1. Ti$_{2}$O$_{3}$ [C2/c]: r²SCAN+U mass density 4.40 g/cm³ [observed: Ti2O3 (corundum, R-3c): density = 4.486 g/cm³ (calculated density)]
2. Ru3B [P6322]: r²SCAN mass density 10.59 g/cm³, energy relative to competing phases 348 meV atom⁻¹, cohesive energy (E$_{coh}$) 6.09 eV/atom, density of states at the Fermi level 1.16 per eV per atom
3. Sr2Ir3O9 [Cmcm]: SCAN mass density 8.29 g/cm³
4. In$_{2}$SnTe [I$\bar{4}$2d]: r²SCAN+rVV10 mass density 5.51 g/cm³, energy relative to competing phases 21 meV atom⁻¹, cohesive energy (E$_{coh}$) 3.02 eV/atom
5. Nb$_{5}$Se$_{2}$S$_{2}$ [P4$_{2}$/n]: r²SCAN mass density 6.99 g/cm³, energy relative to competing phases 27 meV atom⁻¹, cohesive energy (E$_{coh}$) 5.70 eV/atom, density of states at the Fermi level 0.58 per eV per atom
6. K$_{2}$PdAu$_{2}$ [Cmce]: optB86b-vdW mass density 7.38 g/cm³, energy relative to competing phases 22 meV atom⁻¹, density of states at the Fermi level 0.25 per eV per atom
7. In$_{8}$ZrRu(BO$_{3}$)$_{10}$ [P$\bar{1}$]: r²SCAN mass density 5.42 g/cm³, energy relative to competing phases 41 meV atom⁻¹, cohesive energy (E$_{coh}$) 5.87 eV/atom
8. Be$_{8}$Hg$_{2}$Po$_{7}$Te$_{3}$ [P1]: r²SCAN mass density 7.24 g/cm³, cohesive energy (E$_{coh}$) 2.85 eV/atom
9. Mg$_{9}$Zn$_{3}$GeSe$_{13}$ [R3]: r²SCAN mass density 3.75 g/cm³, energy relative to competing phases 51 meV atom⁻¹, cohesive energy (E$_{coh}$) 3.36 eV/atom
10. NaTaO$_{3}$ [R$\bar{3}$c]: r²SCAN mass density 7.08 g/cm³, cohesive energy (E$_{coh}$) 6.41 eV/atom [observed: NaTaO3 (Pnma): density = 7.127 g/cm³ (single crystal)]
11. Al$_{2}$TeO$_{6}$ [P321]: r²SCAN mass density 5.33 g/cm³, energy relative to competing phases 66 meV atom⁻¹, cohesive energy (E$_{coh}$) 5.26 eV/atom
12. Hf$_{3}$Ta$_{5}$C$_{6}$N$_{3}$ [P$\bar{3}$1m]: r²SCAN mass density 12.84 g/cm³, energy relative to competing phases 118 meV atom⁻¹, cohesive energy (E$_{coh}$) 7.96 eV/atom, density of states at the Fermi level 0.24 per eV per atom
13. Ni$_{2}$Ir$_{3}$Ga$_{3}$ [R$\bar{3}$m]: r²SCAN mass density 14.37 g/cm³, energy relative to competing phases 17 meV atom⁻¹, cohesive energy (E$_{coh}$) 5.24 eV/atom, density of states at the Fermi level 0.33 per eV per atom
14. Cu$_{8}$P$_{2}$S$_{5}$ [Cm]: r²SCAN mass density 5.10 g/cm³, energy relative to competing phases 94 meV atom⁻¹, cohesive energy (E$_{coh}$) 3.69 eV/atom
15. chalcopyrite InGaP2 [I-42d]: r²SCAN+rVV10 mass density 4.53 g/cm³, energy relative to competing phases 11 meV atom⁻¹, cohesive energy (E$_{coh}$) 3.62 eV/atom
16. orthorhombic K$_{2}$SO$_{4}$: PBEsol mass density 2.69 g/cm³, energy relative to competing phases -177 meV atom⁻¹ [observed: density = 2.7 g/cm³ (arcanite)]
17. KHf$_{4}$Nb$_{2}$N$_{9}$ [P2/m]: r²SCAN mass density 7.92 g/cm³, energy relative to competing phases 74 meV atom⁻¹, cohesive energy (E$_{coh}$) 6.59 eV/atom
18. CdZnSb$_{2}$ [P2$_{1}$2$_{1}$2$_{1}$]: r²SCAN+rVV10 mass density 6.63 g/cm³, energy relative to competing phases 21 meV atom⁻¹, cohesive energy (E$_{coh}$) 2.20 eV/atom
19. Ca$_{2}$Pd$_{9}$Hg [P4/mmm]: r²SCAN mass density 10.23 g/cm³, energy relative to competing phases 51 meV atom⁻¹, cohesive energy (E$_{coh}$) 3.85 eV/atom, density of states at the Fermi level 0.87 per eV per atom
20. Ca2Mg3Au9 [C222]: r²SCAN mass density 11.74 g/cm³, energy relative to competing phases -5 meV atom⁻¹, cohesive energy (E$_{coh}$) 3.49 eV/atom, density of states at the Fermi level 0.25 per eV per atom
21. Ag$_{2}$O$_{3}$ [Fdd2]: r²SCAN+rVV10 mass density 7.16 g/cm³, cohesive energy (E$_{coh}$) 3.07 eV/atom [observed: density = 7.084 g/cm³]
22. CaMn$_{2}$Si$_{4}$O$_{12}$ [P$\bar{1}$]: r²SCAN+U+rVV10 mass density 3.29 g/cm³, energy relative to competing phases 70 meV atom⁻¹
23. MnBe$_{2}$P$_{2}$ [P$\bar{4}$m2]: r²SCAN mass density 2.95 g/cm³, energy relative to competing phases 16 meV atom⁻¹, cohesive energy (E$_{coh}$) 3.91 eV/atom
24. Sc2CrZrGe4Se12 [C2]: r²SCAN+rVV10 mass density 4.93 g/cm³, energy relative to competing phases 66 meV atom⁻¹, cohesive energy (E$_{coh}$) 4.24 eV/atom, density of states at the Fermi level 0.19 per eV per atom
25. Li$_{4}$PtAg$_{4}$Sn$_{3}$ [P3m1]: r²SCAN mass density 8.08 g/cm³, energy relative to competing phases 32 meV atom⁻¹, cohesive energy (E$_{coh}$) 3.11 eV/atom, density of states at the Fermi level 0.26 per eV per atom
26. Ba5SrPb2Ti3SnO18 [P1]: r²SCAN mass density 6.91 g/cm³, cohesive energy (E$_{coh}$) 5.60 eV/atom
27. Y$_{4}$AgSi$_{3}$As$_{2}$ [R$\bar{3}$m]: r²SCAN mass density 5.29 g/cm³, energy relative to competing phases 18 meV atom⁻¹, cohesive energy (E$_{coh}$) 5.02 eV/atom, density of states at the Fermi level 0.33 per eV per atom
28. defect chalcopyrite HgGa2S4 [I-4]: r²SCAN mass density 4.85 g/cm³, energy relative to competing phases -28 meV atom⁻¹, cohesive energy (E$_{coh}$) 3.24 eV/atom [observed: density = 4.95 g/cm³ (direct experimental density, not x-ray)]
29. Lu$_{4}$HfGe$_{3}$O$_{14}$ [R$\bar{3}$m]: r²SCAN mass density 8.88 g/cm³, energy relative to competing phases 28 meV atom⁻¹, cohesive energy (E$_{coh}$) 6.47 eV/atom
30. Na$_{5}$In$_{2}$Ga$_{3}$O$_{10}$ [C2/m]: r²SCAN mass density 5.35 g/cm³, energy relative to competing phases 35 meV atom⁻¹, cohesive energy (E$_{coh}$) 4.31 eV/atom
31. LiSrYMg$_{3}$N$_{4}$ [Pc]: r²SCAN mass density 3.92 g/cm³, energy relative to competing phases 60 meV atom⁻¹, cohesive energy (E$_{coh}$) 4.18 eV/atom
32. Ba$_{2}$Sr$_{2}$ZrW$_{3}$O$_{6}$N$_{6}$ [Amm2]: r²SCAN+rVV10 mass density 7.73 g/cm³, energy relative to competing phases 39 meV atom⁻¹, cohesive energy (E$_{coh}$) 6.39 eV/atom